{"compound": "amorphous In-Zn oxide (In:Zn = 1:2)", "system": "In atom (neighbours O at 2.09, 2.13, 2.15, 2.20 and 2.22 Å; nearest metal Zn at 2.95 Å; 4.9 Å from the defect) at an O vacancy (charge +1; the missing O was bonded to 2 In and 2 Zn; nearest metals In at 2.0 Å, Zn at 2.1 Å, In at 2.2 Å, Zn at 2.9 Å and Zn at 3.5 Å)", "method": "HSE06 on r²SCAN geometries", "remark": "a learned potential made the glass; it may ionize in a larger cell; this form is never the stable one in HSE06", "s-projected atomic spin population (PAW sphere) [electrons]": 0.004, "α minus β p-electron population in the atom's PAW sphere [electrons]": 0.001, "spin-up minus spin-down d occupation in the atom's PAW sphere [electrons]": 0.000}
{"compound": "hexagonal dipalladium silicide", "space_group": "P6̄2m", "system": "(202̄1) surface, outer planes as cut: Si/Pd/Pd/Pd at depths of 0.0/0.1/0.7/1.4 Å", "method": "r²SCAN+rVV10//rev-vdW-DF2", "remark": "not checked against measurements; the surface reconstructs far from this termination", "specific surface energy (at mid-range chemical potentials) [J/m²]": 1.96}